First-principles data

the reaction Ru(C6H6)(chd)(g) + AlH(CH3)2(g) → RuAl(s) + 2 C6H6(g) + 1/2 H2(g) + 2 CH4(g), chd: 1,3-cyclohexadiene by ωB97M-V with measured sublimation enthalpies and rev-vdW-DF2's formation energy of the solid (remark: this method missed its lab check) => reaction enthalpy at 298 K -4.20 eV
reaction WCl5(g) + 9/2 SiH3CH3(g) → WSi2(s) + 5/2 SiCl2(g) + 27/4 H2(g) + 9/2 CH3(g) by CCSD(T) with measured sublimation enthalpies and rev-vdW-DF2's formation energy of the solid => reaction enthalpy at 298 K 7.66 eV
the reaction Co(acac)2(g) + 4 SiH3Cl(g) → CoSi2(s) + 3/2 CH3CCC(CH3)O(g) + 2 SiCl2(g) + 5/2 CO(g) + 17/2 H2(g), acac: acetylacetonate by ωB97M(2) with measured sublimation enthalpies and rev-vdW-DF2's formation energy of the solid (remark: the same calculation in ωB97M-V missed its lab check) => reaction enthalpy at 298 K 6.77 eV
reaction Ni(iPr-dad)2(g) + 5 CH3OH(g) → Ni(s) + 4 HCN(g) + 5 CO(g) + 12 CH4(g), iPr-dad: 1,4-diisopropyl-1,4-diazabutadiene by ωB97M(2) with measured sublimation enthalpies (remark: the same calculation in ωB97M-V missed its lab check) => reaction enthalpy at 298 K 0.88 eV
reaction of Pt(PF3)4(g) with 2 O2(g) to give Pt(s) and 4 POF3(g) by CCSD(T) with measured sublimation enthalpies => reaction enthalpy at 298 K -10.74 eV
the reaction 1/2 [ScI3]2(g) + 5/2 SiH4(g) → ScSi(s) + 3/2 SiI2(g) + 5 H2(g) by CCSD(T) with measured sublimation enthalpies and rev-vdW-DF2's formation energy of the solid => reaction enthalpy at 298 K 3.27 eV
reaction Co(acac)2(g) + Si2H6(g) → Co(s) + 2 SiH3OC(CH3)(CHC(CH3)(O))(g), acac: acetylacetonate by ωB97M(2) with measured sublimation enthalpies (remark: the same calculation in ωB97M-V missed its lab check) => reaction enthalpy at 298 K -0.79 eV
reaction consuming 5 Ti(CH3)Cl3(g) and 7 Si3H8(g) and releasing 3 SiH3CH3(g), 15 SiH3Cl(g) and 2 CH4(g) per Ti5Si3(s) formed by ωB97M-V with measured sublimation enthalpies and rev-vdW-DF2's formation energy of the solid (remark: this method missed its lab check) => reaction enthalpy at 298 K -9.36 eV
the reaction W(CO)6(g) + 2 (CH3)3CNH2(g) → W(s) + 11/4 CH3C(CH2)CH3(g) + 3 CO2(g) + N2(g) by CCSD(T) with measured sublimation enthalpies => reaction enthalpy at 298 K -0.33 eV
the reaction Ni(CH2CHCH2)2(g) + 3 SiH3Cl(g) → NiSi2(s) + SiCl3CH2CHCH2(g) + CH3CHCH2(g) + 4 H2(g) by CCSD(T) with measured sublimation enthalpies and rev-vdW-DF2's formation energy of the solid => reaction enthalpy at 298 K -3.23 eV
gas-to-solid reaction forming one MoSi2(s) from MoF6(g) and 4 SiH3N(CH3)2(g), with 2 SiHF3(g), 4 HN(CH3)2(g) and 3 H2(g) as by-products by CCSD(T) with measured sublimation enthalpies and rev-vdW-DF2's formation energy of the solid => reaction enthalpy at 298 K -9.87 eV
the reaction Ru(chd)(CO)3(g) + 4/3 O3(g) → Ru(s) + C6H6(g) + 3 CO2(g) + H2O(g), chd: 1,3-cyclohexadiene by ωB97M-V with measured sublimation enthalpies (remark: this method missed its lab check) => reaction enthalpy at 298 K -12.64 eV